At the PBEsol level, a single Ru adatom on the W(110) surface whose outermost layer is one-quarter Ir (remark: the same calculation in r2SCAN+rVV10 missed its lab check on metal adatoms; the added element's arrangement is assumed) shows an E<sub>ad</sub>, free-atom reference (negative for exothermic adsorption) of -7.400 eV.